{"compound": "(010)-oriented Hf2PtGe2 surface", "space_group": "C2/m", "system": "4.0 Å film", "method": "r2SCAN", "mean nearest-neighbour distance [Å]": 2.648, "film thickness t from the outermost nuclear positions [Å]": 2.838, "min. internuclear distance [Å]": 2.608}
{"compound": "(010)-oriented MgCdSSe surface", "space_group": "Pm", "system": "18.7 Å film", "method": "SevenNet-l3i5 (machine-learned potential)", "surface energy γ [J/m²]": 0.41}
{"compound": "(110)-oriented BaCd surface", "space_group": "Pm-3m", "system": "5.9 Å film", "method": "r2SCAN", "density of states N(E) averaged over approximately EF ± 0.2 eV [states/eV per atom]": 1.116}
{"compound": "Cu2ZnGeTe4", "space_group": "I-42m", "system": "Re-on-Zn substitution, 1 in 4", "method": "r2SCAN", "a [Å]": 6.037, "cell length c [Å]": 12.01, "average bond length at the dopant site (4 nearest neighbors) [Å]": 2.544, "ΔV/V (per-atom volumes) [%]": 0.547}
{"compound": "TiPd2Sn", "system": "(110) slab, about 9 Å thick, with Pt for the outermost Pd", "method": "PBEsol", "workfunction [eV]": 4.43}
{"compound": "(110)-oriented MgZrPdZn surface", "space_group": "F-43m", "system": "4.6 Å film", "method": "PBEsol", "surface energy γ [J/m²]": 1.50}
{"compound": "Sr2CaGa2Ge2", "space_group": "Immm", "system": "(010) surface, 4.6 Å film", "method": "PBEsol", "workfunction [eV]": 2.73}
{"compound": "Rb2NaIrCl6", "space_group": "P-3m1", "method": "PBEsol", "conduction-band effective mass [m_0]": 1.24}
{"compound": "Cd2Zn2S3Te", "space_group": "P3m1", "system": "Bi-on-Te substitution (next to 1 Cd and 3 Zn), 1 in 6", "method": "r2SCAN+D4", "substitution energy [eV]": 1.93}
{"compound": "FeRhS4", "space_group": "P21/c", "system": "neutral S vacancy (next to 2 Fe, 1 Rh and 1 S), 24-atom cell, from the pure elements", "method": "HSE06", "remark": "doubtful: it includes the strain energy of another functional's geometry", "energy of formation [eV]": 1.36}
{"compound": "Hf4Ir3Cu", "space_group": "Pmm2", "system": "Mn-on-Cu substitution, 1 in 4", "method": "optB88-vdW", "remark": "doubtful: it includes the strain energy of another functional's geometry", "substitution energy [eV]": 0.73}
{"compound": "Sr2PtH6", "space_group": "Cmce", "system": "(110) surface, 5.1 Å film", "method": "HSE06", "theoretical Eg (direct) [eV]": 3.496}